Computed values

indium gallium zinc oxide (InGaZnO4) (P2/m), N–Al defect pair (N_{O}–Al_{Ga}), Ga and Zn ordered in rows, charge +2, spin 1/2, on the O site with 2 Ga and 2 Zn at a mean 1.99 Å, about Cs symmetry, nucleus: Zn with 3 O at 1.97 to 1.98 Å and 1 N at 2.12 Å, 2.12 Å from the atom with the most spin, mean of 2 alike / DD-PBE0 on HSE06 geometries (remark: the isotropic part lacks core polarization) / ⁶⁷Zn isotropic hyperfine interaction A_iso 18.9 MHz / ⁶⁷Zn anisotropic hyperfine constant b (A∥ = a + 2b) 4.65 MHz
diamond cubic Si (Fd-3m), interstitial Si, charge +1, spin 1/2, about C3v symmetry, nucleus: Si with 5 Si at 2.35 to 2.52 Å, 2.52 Å from the atom with the most spin, mean of 3 alike / PBEsol on HSE06 geometries (remark: this charge is never the stable one; the isotropic part lacks core polarization) / Fermi-contact hyperfine coupling a for silicon-29 -4.88 MHz / silicon-29 dipolar hyperfine coupling constant (A∥ − A_iso)/2 -0.53 MHz
Si–O scission (cluster: Si(OSiH3)2(CH3)-OSiH3, model for: low-k SiCOH, etchant: aq. H3PO4 with H3O⁺), 3 additional explicit water molecules, 1 M preassociated etchant, direct pathway without adduct formation / ωB97M-V/SMD//B3LYP-D4 (remark: this method missed its lab check) / gas-phase electronic contribution to the activation free energy at 25 °C 0.8 kJ/mol / continuum solvation contribution to the Gibbs energy of activation at 25 °C 11.7 kJ/mol / ZPE contribution to ΔG‡ at 25 °C -1.7 kJ/mol / thermal enthalpy contribution to ΔG‡ at 25 °C -0.5 kJ/mol / activation entropy term −TΔS‡ at 25 °C 60.6 kJ/mol
nickel copper antimonide (NiCuSb2) (P-3m1) / RPBE + Boltzmann transport (remark: the same calculation in r2SCAN missed its lab check) / a-axis electron mean free path at 295 K, ρλ/ρph 11.3 nm / c-axis electron mean free path at 295 K, ρλ/ρph 9.88 nm / a-axis electron mean free path at 295 K (current-weighted average) 12.0 nm / current-weighted electron MFP along c at 295 K 11.1 nm
SiFI3 adsorbed on Si/Ti-terminated Ti5Si3(0001) / rev-vdW-DF2 (remark: this method missed its lab check; some starts fell apart, so it may be short-lived) / adsorbate binding energy (negative = attractive) -1.95 eV / reaction energy of formation from gaseous HF, SiH4, HI and H2 -5.12 eV
single gas-phase pair of neutral Ti and Kr atoms, lowest state identified, negative values mean the krypton end is negative / scalar-relativistic r2SCAN / dipole moment with the atoms 1.2 Å apart -0.16 D / dipole moment with the atoms 1.3 Å apart -0.40 D / dipole moment with the atoms 1.4 Å apart -0.28 D / dipole moment with the atoms 1.5 Å apart 0.16 D / dipole moment with the atoms 1.6 Å apart 0.50 D / dipole moment with the atoms 1.8 Å apart 1.31 D
α-cristobalite SiO2(101) with 4.9 single silanols per nm², reaction O-H* + NiCp2 → O-Ni(C5H5)* + CpH (first ligand exchange), 1.63 nm² cell / RPBE//r2SCAN+rVV10 (remark: not checked against measurements; its electronic state is in doubt) / reaction energy to the adsorbed product state, referenced to the separated reactants, before desorption 0.86 eV / desorption energy E_des (gaseous product) -0.17 eV
β-Ga2O3, vacancy–vacancy defect pair (V_{O}–V_{O}), lowest formation energy configuration for each q / HSE06 (remark: not checked against measurements) / ΔE_form at ε_vol = -1.5% (hydrostatic), q = +2, EF at VBM -6 meV / ΔE_form at ε_vol = +1.5% (hydrostatic), q = +2, EF at VBM -10 meV / change in defect formation energy at -2% biaxial strain in the (001) plane for charge state +2, with the Fermi level at the VBM -203 meV / change in defect formation energy at +2% biaxial strain in the (001) plane for charge state +2, with the Fermi level at the VBM 287 meV / change in defect formation energy at -1% strain under uniaxial stress along [100], charge state +2, Fermi level at the VBM 12 meV / change in defect formation energy at +1% strain under uniaxial stress along [100], charge state +2, Fermi level at the VBM -21 meV
B-doped Ge (Fd-3m, 2.0×10²⁰ cm⁻³, 0.463 at.% substitutional B), periodic array of neutral dopants, at the undoped r2SCAN lattice, conduction band edge taken at L / r2SCAN (remark: the same calculation in HSE06 missed its lab check) / SOC correction to m*_opt for the undoped host with rigid bands filled to the same hole density 19 %
greenockite (CdS), Na at an interstitial site (Na_{i}) / DD-RSH-CAM (remark: a lower state may be missing; this method missed its lab check) / highest stable charge state 1 e / lowest stable charge state q 0.00 e
clean Co(0001) single-crystal surface, ordered monolayer of the sulfonic acid C12H26O3S (R-SO3H → RSO3* + ½ H2, R = dodecyl), 4.76 × 10¹⁴ molecules/cm², 1 per cell / rev-vdW-DF2 / number of gauche dihedrals in the tail chains 0 per cell / average number of molecule–surface bonds 2 per molecule / mean bonding distance between oxygen in the molecule and cobalt in the surface 1.99 Å
gaseous BCl2Br⁺, doublet, cation of: bromodichloroborane / ωB97X-D3(BJ) / Hirshfeld charge of the boron atom 0.21 e / lowest Hirshfeld partial charge on any Cl atom 0.13 e / maximum Cl partial atomic charge (Hirshfeld) 0.20 e / Hirshfeld charge of the bromine atom 0.45 e / Hirshfeld spin on B 0.01 / lowest Hirshfeld atomic spin density among the Cl atoms 0.00
3C-SiC, vacancy–O defect pair (V_{Si}–O_{C}), 3C polytype, charge +1, spin 3/2, about C3v symmetry, nucleus: C with 4 Si at 1.88 to 1.89 Å, 2.92 Å from the atom with the most spin, mean of 6 alike / r2SCAN on HSE06 geometries (remark: a state with opposed spins is lower; not HSE06's ground state) / spin density integrated over the atom's Voronoi cell 0.044 electrons
cubic BAs, Se-for-As substitution (Se_{As}), atoms exchanged with reservoirs of the pure elements / r2SCAN with HSE06 band edges (remark: not checked against measurements) / defect formation energy at mid-gap 1.38 eV / thermodynamically stable charge state at EF = E_VBM + Eg/2 1 e
Ta (Im-3m), 1/2⟨111⟩ edge dislocation with an C interstitial, Burgers vector b = 1/2⟨111⟩, ξ = ⟨112⟩, glide on (110), linear defect density of 1 per 8.0 Å / PBEsol (remark: the same calculation in r2SCAN missed its lab check) / segregation energy to the dislocation, sign chosen so that positive means attraction 0.53 eV
CN adsorbed on Mo(111), slab area 1.2 × 10⁻¹⁴ cm² per cell / rev-vdW-DF2 (remark: the surface itself rearranges) / WF at 11.6 per nm² 7.89 eV / mean Bader charge per adsorbate at 11.6 per nm² -1.07 e / WF at 15.0 per nm² 7.76 eV / mean Bader charge per adsorbate at 15.0 per nm² -0.99 e
gas-phase reaction Y(NHtBu)3 → Y(NH2)(NHtBu)2 + Me2C=CH2 / ωB97M-V//PBE0-D3(BJ) (remark: not checked against measurements) / enthalpy of reaction at 298 K 63.8 kJ/mol / Gibbs free energy of reaction at 298 K and 1 bar 3 kJ/mol / Gibbs free energy of reaction at 500 K and 1 bar -41 kJ/mol / Gibbs free energy of reaction at 700 K and 1 bar -85 kJ/mol
polar o-ZrO2 with 9.38% of the cations replaced by Ce, fully relaxed, one Zr29Ce3O64 SQS, uniform shift-across (SA) switching path through Pbcm, O passing through the cation planes / LDA (remark: the same calculation in r2SCAN+rVV10 missed its lab check; real films switch at far lower fields) / Ec,int from the path's maximum slope, forward direction 14.0 MV/cm / ideal coercive field from the steepest point of the switching energy profile, backward 13.8 MV/cm
the gas-phase reaction IrHCl2 → IrCl + HCl / transition-state theory on ωB97M-V//PBE0-D3(BJ) (remark: not checked against measurements; the saddle lies below the separated products; spin-orbit coupling is treated only roughly) / common logarithm of the unimolecular rate coefficient in the high-pressure limit (s⁻¹), 200 °C -8.1 / common logarithm of the unimolecular rate coefficient in the high-pressure limit (s⁻¹), 300 °C -3.9 / common logarithm of the unimolecular rate coefficient in the high-pressure limit (s⁻¹), 400 °C -0.9
H-free amorphous silicon oxycarbide with 9 at.% C (Si42C10O64 model), one CH4 molecule, at rest in the deepest energy well of a single cell, centered 3.44 Å from the closest atom of the undisturbed matrix, with a closest contact of 2.61 Å between H and O / r2SCAN+rVV10 (remark: the glass is a bond-switching model) / 7th highest harmonic frequency of the guest (host atoms fixed) 1310 1/cm / 8th highest harmonic frequency of the guest (host atoms fixed) 1310 1/cm / 9th highest harmonic frequency of the guest (host atoms fixed) 1300 1/cm / 10th highest harmonic frequency of the guest (host atoms fixed) 140 1/cm / 11th highest harmonic frequency of the guest (host atoms fixed) 100 1/cm
amorphous 3:1:1 indium-gallium-zinc oxide, In atom (bonded to 6 O at 2.03 to 2.36 Å), pristine structure from quench run 2 / r2SCAN with semicore states (remark: such values missed their lab check, which had only other elements; a learned potential made the glass) / quadrupole coupling constant C_Q of ¹¹⁵In -362 MHz
BN (F-43m), Sn-for-B substitution (Sn_{B}), q = +1, n_def = 1 × 10²⁰ cm⁻³, no scattering by free carriers / HSE06 (partly with r2SCAN force constants) + T-matrix and Boltzmann transport (remark: the same calculation in r2SCAN missed its lab check on dopants that give free carriers; the defect's scattering is probably a little low; from a small supercell, whose images affect the defect strongly) / κ_lat at 300 K with the defect modeled as a pure force-constant perturbation 482 W/(m K)
hydroxylated α-Al2O3(0001) surface with 15.3 bridging OH groups per nm², F atom (bonded to Sn; accepting 2 H bonds from O; one of 2 alike) of intact adsorbed SnF4, surface coverage 0.73 nm⁻² / r2SCAN+rVV10 (remark: at best metastable, as a reacted form is lower; a bond of the surface opens) / r(F-Sn) 1.98 Å / shortest H-bond length H···A (accepted from O) 1.63 Å / z − z(top heavy atom of the adsorbate-free surface) 2.2 Å
amorphous Si3N4 film surface with NH2 and NH site densities of 4.3 and 4.3 nm⁻², respectively, reaction N-H* + AlHMe2 → N-AlHMe* + CH4 (AlHMe2 = hydridodimethylaluminium), 1.16 nm² of surface per supercell / r2SCAN+rVV10 (remark: this method missed its lab check on barriers; a higher saddle may lie on the way; its edge-sharing tetrahedra may be unusually reactive; one patch of a glass that a learned potential made; the slab has a lower form) / activation barrier from the adsorbed state 1.18 eV / transition-state energy relative to the separated reactants -0.70 eV